{"compound": "W3MoC2Si2", "space_group": "P3m1, #156", "method": "PBEsol", "formation energy from the elements [eV atom⁻¹]": -0.05}
{"compound": "Al5Si", "space_group": "Cmmm, #65", "method": "MS2", "remark": "doubtful: it includes the strain energy of another functional's geometry", "formation energy from the elements [eV atom⁻¹]": 0.11}
{"compound": "Ba2Ca2BiTe2Br", "space_group": "I4/mmm, #139", "method": "r²SCAN", "formation energy from the elements [eV atom⁻¹]": -1.78}
{"compound": "Mg3Cd3Zn2O8", "space_group": "P4mm, #99", "method": "LDA", "remark": "doubtful: it includes the strain energy of another functional's geometry", "formation energy from the elements [eV atom⁻¹]": -1.81}